PET-OMat-S (machine-learned potential) predicts that Mn3Ni3Sn2 (P4mm, tetragonal) has a G_Hill of 60.27 GPa, a VRH-averaged elastic modulus E of 149.5 GPa, an elastic stiffness constant C11 of 136.1 GPa, an elastic stiffness constant C12 of 61.23 GPa, an elastic stiffness constant C13 of 77.48 GPa and an elastic stiffness constant C33 of 169.6 GPa.
PET-OMat-S (machine-learned potential) predicts that CoCu3 (R-3m, rhombohedral) has a G_Hill of 58.68 GPa, a VRH-averaged elastic modulus E of 156.1 GPa, an elastic stiffness constant C11 of 261.6 GPa, an elastic stiffness constant C12 of 119.2 GPa, an elastic stiffness constant C13 of 87.99 GPa and an elastic stiffness constant C33 of 265.0 GPa.
PBE predicts that InScN2 (P3m1, trigonal) has a G_Hill of 48.10 GPa, a VRH-averaged elastic modulus E of 128.4 GPa, an elastic stiffness constant C11 of 211.9 GPa, an elastic stiffness constant C12 of 109.7 GPa and an elastic stiffness constant C13 of 93.97 GPa.
MACE-MPA-0 (machine-learned potential) gives AuNi3Sn4 (C2/m) a G_Hill of 37.27 GPa and a VRH-averaged elastic modulus E of 98.66 GPa.
WC gives t-zirconium oxide a G_Hill of 89.59 GPa, a VRH-averaged elastic modulus E of 234.7 GPa, an elastic stiffness constant C11 of 391.5 GPa, an elastic stiffness constant C12 of 228.5 GPa and an elastic stiffness constant C13 of 79.15 GPa. In the lab, ZrO2 (P42/nmc) shows a Young's modulus of 200 GPa (tetragonal (Y-TZP), ceramic, yttria-stabilised). In the lab, ZrO2 (phase not stated) shows a shear modulus of 95 GPa (ceramic, 298 K, dense, CaO-stabilised).
r2SCAN+rVV10 gives cubic scandium(III) nitride a G_Hill of 172.7 GPa, a VRH-averaged elastic modulus E of 409.6 GPa, an elastic stiffness constant C11 of 432.2 GPa, an elastic stiffness constant C12 of 110.3 GPa and an elastic stiffness constant C44 of 180.9 GPa.
MACE-MPA-0 (machine-learned potential) gives Sn5Si3 (P-43m) (on the lattice of Sn5Ge3) a G_Hill of 18.40 GPa, a VRH-averaged elastic modulus E of 48.07 GPa, an elastic stiffness constant C11 of 59.94 GPa, an elastic stiffness constant C12 of 32.02 GPa, an elastic stiffness constant C44 of 22.14 GPa and a polycrystalline Poisson's ratio ν (Hill average) of 0.306.
PET-OMat-S (machine-learned potential) gives Pd3Au5 (P4mm, tetragonal) a G_Hill of 26.02 GPa, a VRH-averaged elastic modulus E of 73.78 GPa, an elastic stiffness constant C11 of 179.5 GPa, an elastic stiffness constant C12 of 120.8 GPa, an elastic stiffness constant C13 of 144.8 GPa and an elastic stiffness constant C33 of 165.4 GPa.
MACE-MPA-0 (machine-learned potential) gives Co2NiCu (Imm2) a G_Hill of 77.76 GPa, a VRH-averaged elastic modulus E of 203.9 GPa, a polycrystalline Poisson's ratio ν (Hill average) of 0.311, a polycrystalline P-wave velocity of 5.640 km/s, a transverse acoustic velocity vT in polycrystalline form of 2.953 km/s and a θD from the mean sound velocity of 439.8 K.
MACE-MPA-0 (machine-learned potential) gives PbHg2Zn2S5 (Imm2) a G_Hill of 11.97 GPa, a VRH-averaged elastic modulus E of 32.95 GPa, a polycrystalline Poisson's ratio ν (Hill average) of 0.376, a polycrystalline P-wave velocity of 3.184 km/s, a transverse acoustic velocity vT in polycrystalline form of 1.418 km/s and a θD from the mean sound velocity of 162.7 K.
SevenNet-0 (machine-learned potential) gives Ti2SnSiO8 (Pmmm, orthorhombic) a G_Hill of 98.55 GPa, a VRH-averaged elastic modulus E of 256.7 GPa, a polycrystalline Poisson's ratio ν (Hill average) of 0.302, a polycrystalline P-wave velocity of 8.487 km/s, a transverse acoustic velocity vT in polycrystalline form of 4.517 km/s and a θD from the mean sound velocity of 683.7 K.
GFN1-xTB (tight binding) gives rock-salt copper monochloride a G_Hill of 25.37 GPa, a VRH-averaged elastic modulus E of 69.22 GPa, an energy relative to wurtzite of 45.43 meV per atom and a polycrystalline Poisson's ratio ν (Hill average) of 0.364. In the lab, CuCl (F-43m) shows a shear modulus of 8.9 GPa and a Young's modulus of 24.8 GPa. In the lab, CuCl (zincblende, F-43m) shows a Poisson's ratio of 0.396 (Hill average from single-crystal stiffnesses, ultrasonic pulse).
PET-OMAD-S (machine-learned potential) predicts that La3Si2N3O4 (I-4m2) has a G_Hill of 59.00 GPa, a VRH-averaged elastic modulus E of 155.7 GPa, an elastic stiffness constant C11 of 251.0 GPa, an elastic stiffness constant C12 of 218.3 GPa, an elastic stiffness constant C13 of 123.7 GPa and an elastic stiffness constant C33 of 116.1 GPa.
SevenNet-0 (machine-learned potential) predicts that Ru3Co2Al5 (P2/m, monoclinic) has a G_Hill of 63.52 GPa and a VRH-averaged elastic modulus E of 170.9 GPa.
PET-MAD-S 1.6+D3(BJ) (machine-learned potential) predicts that In3PAs2 (P3m1, trigonal) has a G_Hill of 25.52 GPa, a VRH-averaged elastic modulus E of 67.15 GPa, an elastic stiffness constant C11 of 101.0 GPa, an elastic stiffness constant C12 of 43.52 GPa, an elastic stiffness constant C13 of 37.16 GPa and an elastic stiffness constant C33 of 109.4 GPa.
SevenNet-l3i5 (machine-learned potential) gives Fe3Pd2 (P4/mmm) a G_Hill of 49.83 GPa, a VRH-averaged elastic modulus E of 137.8 GPa, an elastic stiffness constant C11 of 265.0 GPa, an elastic stiffness constant C12 of 125.5 GPa, an elastic stiffness constant C13 of 181.7 GPa and an elastic stiffness constant C33 of 287.6 GPa.